Computed values

intermetallic FeCo6Al5(010) (Cmmm, orthorhombic) | RPBE | H adsorption energy (RPBE) -0.44 eV
intermetallic La5Sn3 (P63/mcm, hexagonal) | r2SCAN+rVV10 | maximum local moment m_max 0.32 μ_B | saturation magnetic polarisation Js 0.12 T | absolute DOS spin polarization at EF 59 % | energy of the lowest non-ferromagnetic order relative to the ferromagnetic state 22 meV per magnetic atom
Ra3Sb2O8 (R-3m, rhombohedral) | r2SCAN | total magnetic moment per atom 0.00 μ_B/atom
intermetallic Ti3Tc2Al (P-3m1, trigonal) | r2SCAN | bulk modulus B 182 GPa
thallium vanadium oxide (Tl4V2O7) (P-3m1, trigonal) | r2SCAN+rVV10 | ΔHf -1.88 eV/atom
intermetallic Rb3AuSn4 (Pmmn, orthorhombic) | HSE06 | theoretical band gap 0.96 eV
intermetallic LuIrCu (Imma, orthorhombic) | r2SCAN | mean energy for a set of vacant lattice sites 1.60 eV
intermetallic TiTa4W3(011) (Pmmm, orthorhombic) | r2SCAN | surface energy per unit area 3.06 J/m²
intermetallic Nd2MgNi2(100) (P4/mbm, tetragonal), spin-unpolarized | r2SCAN | surface energy per unit area 1.15 J/m²
gallium zirconium selenide (GaZr4Se8) (R-3m, rhombohedral) | r2SCAN+rVV10 | elongation of the equilibrium morphology 1 | Wulff shape flatness 3.11 | relative area of the most exposed facet family in the Wulff construction 51 % | weighted surface energy of the Wulff shape 0.37 J/m² | E_f of a 5 nm nanoparticle -1.316 eV/atom | Wulff shape sphericity Ψ 0.75
double perovskite NaLa2IrO6 | r2SCAN | rigidity modulus 50 GPa | E 132 GPa
intermetallic LiPb3(112) (I4/mmm, tetragonal) | r2SCAN | surface energy per unit area 0.32 J/m²